First-principles data

ωB97M-V//r2SCAN+rVV10 with a CCSD(T) cluster correction gives the reaction GeH2(g) + Cl* → GeH2Cl* (insertion in a surface bond) at a surface Si atom on chlorine-covered silicon (001) 2×1 surface (in-plane supercell area 2.36 nm²) (remark: not checked against measurements) an adsorption energy before reaction (negative if bound) of -0.35 eV and a reaction energy (from the separated reactants to the product) of -1.79 eV.

HSE06-D3(BJ)//r2SCAN+rVV10 predicts that the etch step (*O)3Si(CH3) + HCl(g) → (*O)3SiCl + CH4(g) (HCl replacing CH3) on amorphous SiO2 with 4.1 Si-CH3 per nm² (at the Si that starts bonded to O at 1.62, O at 1.64, O at 1.67 and C at 1.85 Å, whose 1.85 Å bond breaks, 1.45 nm² cell) (remark: not checked against measurements; one patch of a glass that a learned potential made; one site of one small amorphous model) has an adsorption energy before reaction (negative if bound) of -0.33 eV.

HSE06-D3(BJ)//r2SCAN+rVV10 predicts that the reaction SiH3CH3(g) → SiH2CH3* + H* (dissociative adsorption) at neighbouring atoms of two dimers in one row (bare Ge and bare Ge) on bare silicon (001) wafer surface, 2×1 reconstructed (in-plane supercell area 2.36 nm²) (remark: not checked against measurements) has an adsorption energy before reaction (negative if bound) of -0.61 eV.

r2SCAN+rVV10 predicts that the etch step CH2F2(g) → CH2F (on 1 O) + F (on 2 Zn) (CH2F2 breaking its C-F bond) on clean a-InGaZnO₄ surface (A_cell = 1.16 nm²) (remark: not checked against measurements; one patch of a glass that a learned potential made) has an adsorption energy before reaction (negative if bound) of -0.88 eV and a reaction energy (from the separated reactants to the product) of -1.75 eV.

rev-vdW-DF2//r2SCAN+rVV10 predicts that the reaction SiH2(g) + Cl* → SiH2Cl* (insertion in a surface bond) at a surface Ge atom on Cl-terminated Ge(110) (in-plane supercell area 1.36 nm²) (remark: not checked against measurements; a structure isn't fully relaxed; includes the strain of a crowded layer) has an adsorption energy before reaction (negative if bound) of -0.61 eV and a reaction energy (from the separated reactants to the product) of -3.32 eV.

r2SCAN+rVV10 gives the reaction C2H2(g) → C2H2* (addition to dangling bonds; one C atom bonds to each site) at two neighbouring top atoms (bare C and bare C) on otherwise H-covered diamond(111) (0.88 nm² cell) (remark: not checked against measurements; a structure isn't fully relaxed; its electronic state is in doubt) an adsorption energy before reaction (negative if bound) of -0.19 eV and a reaction energy (from the separated reactants to the product) of -4.30 eV.

HSE06-D3(BJ)//r2SCAN+rVV10 gives the reaction H2(g) + CH3* → H* + CH4(g) (exchange with a surface group; the molecule's H atom bonds to the surface group's C atom, and the rest of the molecule stays on the surface) at a surface Ga atom at the trench's edge on otherwise clean (001) surface of GaAs in the β2(2×4) structure (H on an adjacent As, 2.55 nm² surface cell) (remark: not checked against measurements) an adsorption energy before reaction (negative if bound) of -0.12 eV, a reaction energy (from the separated reactants to the separated products) of -0.27 eV, a reaction energy (from the separated reactants to the adsorbed products, before desorption) of -0.53 eV and a desorption energy of the gaseous product of 0.26 eV.

rev-vdW-DF2//r2SCAN+rVV10 predicts that the reaction SiH2(g) + H* → SiH3* (insertion in a surface bond) at a surface Si atom at a step's edge on H-passivated 4H-SiC(0001̄) surface with bilayer steps (in-plane supercell area 2.62 nm²) (remark: not checked against measurements; a structure isn't fully relaxed) has an adsorption energy before reaction (negative if bound) of -1.07 eV and a reaction energy (from the separated reactants to the product) of -2.38 eV.